Computed values

1. unpassivated germanium (100) in the p(2×2) tilted-dimer structure, C atom (bonded to 3 F and C) of intact adsorbed CF3COOH, surface coverage 0.78 nm⁻²: r²SCAN+rVV10 shortest bond length C-F 1.34 Å, longest bond length C-F 1.35 Å, bond length C-C 1.53 Å, height above the adsorbate-free surface's top heavy atom 2.4 Å
2. hydroxylated hexagonal La2O3(0001), with 10.0 OH per nm², C atom (bonded to 3 F and C; one of 2 alike) of intact adsorbed hexafluoroacetylacetone (enol), coverage 0.83 per nm²: r²SCAN+rVV10 (remark: one of several forms of this termination; the surface is metastable, as it has a lower form; a bond of the surface opens) shortest bond length C-F 1.33 Å, longest bond length C-F 1.37 Å, bond length C-C 1.55 Å, height above the adsorbate-free surface's top heavy atom 2.2 Å